DFT results

compound & space group & case & theory & remark & result & expt. \\
\hline
AlSb & - & neutral Sb vacancy in a sheet, 36-atom cell & DFT-PBEsol & - & thickness excluding van der Waals radii 6.282 Å; mean outward relaxation of the nearest neighbours around the defect -0.208 Å; largest displacement of a host atom 0.331 Å & - \\
SrCuP & P63/mmc & Pb substituting for Cu, 1 in 8 & revPBE & - & electronic DOS in a window of about ±0.4 eV centered on the Fermi energy 0.198 states/eV per atom & - \\
Zr2N & P42/mnm & (100) surface, 5.4 Å film & DFT-PBEsol & - & electronic DOS in a window of about ±0.2 eV centered on the Fermi energy 1.298 states/eV per atom & - \\
Li9Al4 & P-1 & - & PET-OMat-S (machine-learned potential) & - & heat of formation -0.16 eV/atom & - \\
trigonal tellurium & - & substitutional antimony impurity (SbTe), 1/27 substitution & PBE+D3(BJ) & - & ΔE_sub -0.04 eV & - \\
Cu4AgCo2 & C2/m & - & EAM (force field) & - & lowest zone-center optical phonon frequency (negative if imaginary) 80.02 cm-1 & - \\
CaF2 & Fm-3m & (111) surface, 15.7 Å film & DFT-HSE06 & - & calculated band gap Eg 8.59 eV & bulk CaF2 (Fm-3m): band gap = 12.6 eV \\
MnCoAs & P4/nmm & - & DFT-PBEsol & doubtful & electronic DOS in a window of about ±0.2 eV centered on the Fermi energy 0.342 states/eV per atom; spin polarisation of the electronic states near the Fermi level -22.93 % & - \\